According to r2SCAN+rVV10, the band of the antisymmetric N-H stretch of hydrogen-bonded NH2 bonded to Hf and Si (mixed with the N-H stretch of weakly hydrogen-bonded NH2 bonded to Hf and Si; one mode per cell) at the reacting site after the step N-H* + HfI4 → N-HfI3* + HI on β-Si3N4(0001) with 6.0 NH2/nm² and 6.0 NH/nm² (slab model with a cell area of 1.5 nm²) (remark: not checked against measurements; the product may have lower forms) has a per-cell infrared absorption intensity for light polarized normal to the surface of 3.4 km/mol. According to r2SCAN+rVV10, a shorted capacitor of polar (Pca21) HfO2 (001) between W(110) electrodes (8 cation planes thick, bcc W strained to fit the film, abrupt single-domain model, polarization counted from cubic fluorite, with 1/2 O removed for each outermost cation at its top interface, polarized toward the top interface) (remark: not checked against measurements) has an out-of-plane polarization ratio P_mid-film/P_bulk of 95 %. At the PBE0-D3(BJ) on r2SCAN+rVV10 geometries level, the reaction B-N + HBr → B-Br + H-N of one molecule with one B-N bond in sp²-bonded a-BN (representative scissile bond of 1.44 Å, attacked B center 3-fold coordinated by N, departing N 3-fold by B, angled 110° and 119° from that bond) (remark: the same calculation in r2SCAN+rVV10 missed its lab check on reaction energies; the glass is a bond-switching model) shows a reaction energy relative to the gas-phase molecule and the pristine glass (negative = exothermic) of 1.47 eV. At the ωB97X-D3(BJ) level, the gas-phase protolysis Pt(acac)2 + HN(CH3)2 → Pt(N(CH3)2)(acac) + Hacac (Hacac: acetylacetone (enol), acac: acetylacetonate) (remark: a species has a lower, rearranged form) shows a reaction entropy ΔSr (298 K, 1 bar) of 36.3 J/(mol K) and a zero-point energy correction to the reaction enthalpy of -4.3 kJ/mol. According to DD-RSH-CAM, interstitial Cr in rhombohedral YOF (R-3m) (remark: a lower state may be missing; less sure for a partly filled d or f shell; a charge may not be stable; the carriers may be the host's own; the host's gap may be too wide; this method missed its lab check) has a (0/1-) charge transition level above the VBM of 7.31 eV and a (0/1-) charge transition level below the CBM of 1.21 eV. According to r²SCAN, a suspended (101)-oriented film, 1.86 nm in thickness, of Ru2Al3 (I4/mmm) (31 atomic planes thick, aluminum outermost on each side, initially 0.58 Å from the aluminum plane beneath, conduction along [010] at 300 K) (remark: not checked against measurements) has a ballistic Landauer conductance per width of 12.5 G₀/nm, a conductance per unit cross-section in the ballistic limit of 0.520 ×10¹⁵ S/m², a Sharvin conductance per unit area relative to the bulk value of 1.07 and a conductivity relative to bulk at the same constant relaxation time of 0.754. According to r2SCAN ΔSCF on r2SCAN+rVV10 geometries, a surface O atom (bonded to H and 3 Zn; donating an H bond to O; 1.6 Å below the adsorbate-free surface's top heavy atom) beside reacted MoF6 (turned into F6MoO (with O from the slab, on Zn)) on hydroxylated wurtzite ZnO(10-10) with 3.0 on-top OH, 3.0 μ-OH and 3.0 H2O per square nanometre (coverage = 0.75/nm2) (remark: its lab check passed, but had no case like this; other products may be lower) has an O 1s BE (vs. E_vac of the adsorbate-free surface, one-point calibration to experiment) of 537.12 eV, an O 1s CLS relative to the substrate component of 2.16 eV, an O 1s BE shift from the substrate line (initial-state part only) of 1.23 eV and a core-hole screening contribution to the O 1s BE shift relative to the substrate signal of 0.93 eV. At the PBEsol on r2SCAN geometries level, In on Ta's site in amorphous Ta75Si25 (mean over sites) (remark: not checked against measurements; a learned potential made the glass) shows an energy of substitution with In and Ta chemical potentials taken from the bulk elements of 1.23 eV. At the PBEsol ΔSCF on r2SCAN+rVV10 geometries level, an N atom (bonded to 2 C and Si, and to Hf of the surface) of intact adsorbed SiH2(NMe2)2 on hydroxylated (-111) surface of monoclinic HfO2 with 2.3 terminal and 2.3 bridging OH groups per nm² (coverage = 0.76/nm2) (remark: not checked against measurements; a bond of the surface opens) shows a core-level N 1s binding-energy shift (relative to N bonded to 2 C and Si in gaseous SiH2(NMe2)2) of -0.23 eV. According to PBE0-D3(BJ)/SMD//B3LYP-D4 with 12 explicit outer waters, the loss of H⁺ from [Pb(C3H3O4)(H2O)3]⁺ to give [Pb(C3H2O4)(H2O)3] in water (ligand, in any protonation state: malonate) (remark: the same calculation in ωB97M-V/SMD missed its lab check; the method's mean absolute error on like measurements is 2.2 log units) has a negative base-10 logarithm of the acid dissociation constant at 25 °C of -1.9. According to HSE06 on r2SCAN+rVV10 geometries, 2H-WS2 (P63/mmc) with Se on 6.25% of the S sites (2.3×10²¹ cm⁻³) (bulk layered crystal, periodic array of neutral dopants, at the undoped r2SCAN+rVV10 lattice, no spin-orbit coupling) (remark: not checked against measurements) has an electron–dopant coupling strength (RMS matrix element × cell volume, Δk = 1.14 Å⁻¹, 0.01 eV from the CB edge) of 5 eV Å³. At the r²SCAN level, the In vacancy next to a Si-for-Ga substitution in CuAu-I ordered InGaAs2 (P-4m2) (In and Ga in alternate (001) planes (the real alloy is mostly random), charge 0, C1 symmetry, local vibrational mode: the 2nd highest of 3) (remark: a nearby empty level may soften the modes too much) shows a vibrational frequency in the harmonic approximation of 341 cm^-1, a harmonic frequency calculated in the 64-atom host supercell with one k-point of 339 cm^-1 and a harmonic LVM frequency ω with ³⁰Si instead of ²⁸Si as the defect Si atom of 331 cm^-1.